Computed values

When LaGdPI2 in P3m1, trigonal is calculated with r2SCAN+rVV10, the states at Fermi level with spin-orbit coupling is 0.30 per eV per atom.

When ScHf2Ir3 in P4/mmm, tetragonal is calculated with DFT-r2SCAN, the states at Fermi level with spin-orbit coupling is 0.54 per eV per atom and the cohesive energy with spin-orbit coupling is 6.89 eV/atom.

When LaTa6Sn6 in P6/mmm, hexagonal is calculated with DFT-r2SCAN, the states at Fermi level with spin-orbit coupling is 0.21 per eV per atom.

We ran DFT-r2SCAN on BaCuPuO5 in C2/c and found that its states at Fermi level with spin-orbit coupling is 0.12 per eV per atom.

When ScPt2B in P6222, hexagonal is calculated with DFT-r2SCAN, the states at Fermi level with spin-orbit coupling is 0.09 per eV per atom and the cohesive energy with spin-orbit coupling is 6.11 eV/atom.

When Tl8Bi in I4/mmm is calculated with DFT-r2SCAN, the states at Fermi level with spin-orbit coupling is 0.43 per eV per atom.

When CuAg5Au2 in Pbam, orthorhombic is calculated with DFT-r2SCAN, the states at Fermi level with spin-orbit coupling is 0.27 per eV per atom.

We ran DFT-r2SCAN on LaCoSn2 in Pnma, orthorhombic and found that its states at Fermi level with spin-orbit coupling is 0.24 per eV per atom.

We ran DFT-r2SCAN on WMo2Al in Ama2, orthorhombic and found that its states at Fermi level with spin-orbit coupling is 0.44 per eV per atom.

When W2Ir9Pd in P4/mmm, tetragonal is calculated with DFT-r2SCAN, the states at Fermi level with spin-orbit coupling is 0.56 per eV per atom.

We ran DFT-r2SCAN on Zr6CrSb2 in P-62m, hexagonal and found that its states at Fermi level with spin-orbit coupling is 0.73 per eV per atom.

When Gd2Pt4ZnSi3 in P-4m2, tetragonal is calculated with DFT-r2SCAN, the states at Fermi level with spin-orbit coupling is 0.45 per eV per atom.

We ran DFT-r2SCAN on La2Ir3Ge5 in Ibam and found that its states at Fermi level with spin-orbit coupling is 0.35 per eV per atom.

We ran DFT-r2SCAN on La2AuZn3 in Pmm2 and found that its states at Fermi level with spin-orbit coupling is 0.80 per eV per atom.

When Pt6B in C2/c is calculated with DFT-r2SCAN, the states at Fermi level with spin-orbit coupling is 0.85 per eV per atom and the cohesive energy with spin-orbit coupling is 5.38 eV/atom.

We ran DFT-r2SCAN on Ta5Mo4Zn in P4/mmm, tetragonal and found that its states at Fermi level with spin-orbit coupling is 0.60 per eV per atom.